{"compound": "amorphous SiO2 with 4.1 F per nm²", "system": "etch step (*O)SiF3 + ClF3(g) → *OClF2 + SiF4(g) (ClF3 breaking the last Si-O back bond; once the site has reacted with 2 HF), at the Si that starts bonded to F at 1.56, F at 1.57, F at 1.57 and O at 1.60 Å, whose 1.60 Å bond breaks, 1.45 nm² cell", "method": "HSE06-D3(BJ)//r2SCAN+rVV10", "remark": "not checked against measurements; one patch of a glass that a learned potential made; one site of one small amorphous model; the surface is metastable, as it has a lower form", "energy change on adsorption of the intact reactant (negative if bound) [eV]": -0.34, "overall reaction energy (isolated reactants to isolated products) [eV]": 0.51, "reaction energy ΔE at the most favourable site found (isolated reactants to isolated products) [eV]": -0.52, "energy of the adsorbed products relative to the separated reactants [eV]": 0.13}